First-principles data

V_O–F complex near the a-HfO2/a-InGaZn4O7 interface, d_int = 6.7 Å (in a-InGaZn4O7, from interface #1); HISS (remark: one site in one model; not checked against measurements); binding energy (positive if bound) relative to a free F atom (charge +1 before and after): 6.22 eV
•Si≡C3 center with F added close to the SiO2/4H-SiC{0001} interface, depth 0.8 Å in the 4H-SiC, SiO2 on Si-face (0001), interface 1; DFT-HSE06 (remark: one site in one model; the site was built around H, so may be tight; a lower structure may be missing; not checked against measurements); binding energy (positive if bound) relative to a free F atom (charge 0 before and after): 5.86 eV; binding energy (positive if bound) relative to a free F atom (Fermi level at the VBM of 4H-SiC): 4.14 eV; binding energy (positive if bound) relative to a free F atom (Fermi level at mid-gap of 4H-SiC): 5.71 eV; binding energy (positive if bound) relative to a free F atom (Fermi level at the CBM of 4H-SiC): 5.78 eV
N substituting for O, with F added, near the a-Al2O3/a-InGaZnO4 interface, d_int = 6.5 Å (in a-InGaZnO4, from interface #1); DFT-HSE06 (remark: one site in one model; includes a wider rearrangement of the stack; not checked against measurements); binding energy (positive if bound) relative to a free F atom (charge +2 before and after): 2.43 eV; binding energy (positive if bound) relative to a free F atom (charge 0 before and after): 3.95 eV
V_O–F complex near the a-SiO2/a-InGaZnO4 interface, d_int = 3.3 Å (in a-InGaZnO4, from interface #1); DFT-r2SCAN (remark: one site in one model; includes a wider rearrangement of the stack; not checked against measurements); binding energy (positive if bound) relative to a free F atom (charge +1 before and after): 6.13 eV
SiO2/Si(001), Si dangling bond (backed by three Si, a model of the Pb1 centre) with added F near the interface, 0.7 angstroms inside the silicon from interface 2; DFT-HSE06 (remark: one site in one model; the site was built around H, so may be tight; a lower structure may be missing; not checked against measurements); binding energy (positive if bound) relative to a free F atom (charge 0 before and after): 5.63 eV; binding energy (positive if bound) relative to a free F atom (Fermi level at the VBM of Si): 5.63 eV; binding energy (positive if bound) relative to a free F atom (Fermi level at mid-gap of Si): 5.63 eV; binding energy (positive if bound) relative to a free F atom (Fermi level at the CBM of Si): 5.45 eV
V_O–F complex near the a-HfO2/a-In3GaZn2O8 interface, d_int = 0.1 Å (in a-HfO2, from interface #1); DFT-HSE06 (remark: one site in one model; a lower structure may be missing; not checked against measurements); binding energy (positive if bound) relative to a free F atom (Fermi level at the VBM of amorphous In3GaZn2O8): 2.16 eV; binding energy (positive if bound) relative to a free F atom (Fermi level at mid-gap of amorphous In3GaZn2O8): 3.29 eV; binding energy (positive if bound) relative to a free F atom (Fermi level at the CBM of amorphous In3GaZn2O8): 4.42 eV
As dangling bond (backed by one As, one Ga and one In) with added F near the interface of Al2O3 on As-terminated In0.5Ga0.5As(001), 0.9 Å into the In0.5Ga0.5As from its upper (001) interface with Al2O3, arsenic-terminated (interface 1); HISS (remark: one site in one model; the site was built around H, so may be tight; a lower structure may be missing; the passivant doesn't stay bonded at the defect; the defect moves or rebonds away from this site; not checked against measurements); binding energy (positive if bound) relative to a free F atom (charge -1 before and after): 5.24 eV; binding energy (positive if bound) relative to a free F atom (Fermi level at mid-gap of In0.5Ga0.5As): 5.24 eV; binding energy (positive if bound) relative to a free F atom (Fermi level at the CBM of In0.5Ga0.5As): 5.55 eV
an O vacancy with added F near the interface of amorphous HfO2 on amorphous In2O3, 6.5 Å into the amorphous In2O3 from interface 1; DFT-r2SCAN (remark: one site in one model; not checked against measurements); binding energy (positive if bound) relative to a free F atom (charge +1 before and after): 5.94 eV
V_O–F complex near the a-Al2O3/a-InGaZn4O7 interface, d_int = 0.1 Å (in a-Al2O3, from interface #1); DFT-HSE06 (remark: one site in one model; not checked against measurements); binding energy (positive if bound) relative to a free F atom (charge +1 before and after): 6.51 eV
Si4O5N2/Si(001), Si dangling bond (backed by three Si, a centre of the Pb family) with added F near the interface, 0.9 angstroms inside the silicon from interface 1; HISS (remark: one site in one model; the site was built around H, so may be tight; a lower structure may be missing; not checked against measurements); binding energy (positive if bound) relative to a free F atom (charge 0 before and after): 5.21 eV; binding energy (positive if bound) relative to a free F atom (Fermi level at the VBM of Si): 5.21 eV; binding energy (positive if bound) relative to a free F atom (Fermi level at mid-gap of Si): 5.21 eV; binding energy (positive if bound) relative to a free F atom (Fermi level at the CBM of Si): 5.21 eV
V_O–F complex near the a-Al2O3/a-SiO2 interface, d_int = 1.2 Å (in a-Al2O3, from interface #1); DFT-HSE06 (remark: one site in one model; a nearby site is lower; a lower state of another sort isn't counted; includes a wider rearrangement of the stack; a lower structure may be missing; not checked against measurements); binding energy (positive if bound) relative to a free F atom (Fermi level at the VBM of amorphous Al2O3): 3.24 eV; binding energy (positive if bound) relative to a free F atom (Fermi level at mid-gap of amorphous Al2O3): 5.96 eV